We ran GGA-PBE on a 2D form of GeS and found that its electron affinity (EA) is 3.3 eV.
When a 2D form of CdBiS2Cl is calculated with GGA-PBEsol, the electron affinity (EA) is 4.7 eV.
When a 2D form of PtPdSe2S2 is calculated with GGA-PBE (remark: doubtful), the electron affinity (EA) is 4.4 eV.
When a sheet of In3Al2GaO6 is calculated with GGA-PBEsol (remark: doubtful), the electron affinity (EA) is 4.3 eV.
We ran GGA-PBE on a 2D form of Al4N3Cl3 (fixed Ga4N3Cl3 cell) (remark: doubtful) and found that its electron affinity (EA) is 4.0 eV.
When a sheet of HfSnS4 (on the lattice of TiSnS4) is calculated with HSE, the electron affinity (EA) is 6.0 eV.
When a sheet of ZrS2 (+0.75% uniaxial strain along a shortest lattice vector) is calculated with SCAN, the electron affinity (EA) is 5.3 eV.
When a 2D form of VMoO5 is calculated with r²SCAN, the electron affinity (EA) is 5.5 eV.
When a 2D form of YSbTe2Se is calculated with r²SCAN (remark: doubtful), the electron affinity (EA) is 4.9 eV.
When a 2D form of Mo2SSe3 is calculated with GGA-PBEsol (remark: doubtful), the electron affinity (EA) is 4.1 eV.
When a 2D form of MoS2 is calculated with r²SCAN, the electron affinity (EA) is 4.4 eV.
When a 2D form of Sn2SeTe (in-plane εxx = εyy = +3%) is calculated with GGA-PBE, the electron affinity (EA) is 3.6 eV.
We ran GGA-PBEsol on a 2D form of BiSbSe3 and found that its electron affinity (EA) is 5.1 eV.
When a 2D form of Bi2Br3I3 (uniaxially strained in-plane by +1.2%, normal to a shortest lattice vector) is calculated with PW91 (remark: doubtful), the electron affinity (EA) is 4.2 eV.
When a 2D form of PbBi2Se4 is calculated with GGA-PBEsol, the electron affinity (EA) is 5.1 eV.
When a 2D form of BiSbTe3 (in-plane εxx = εyy = -0.75%) is calculated with GGA-PBEsol, the electron affinity (EA) is 4.3 eV.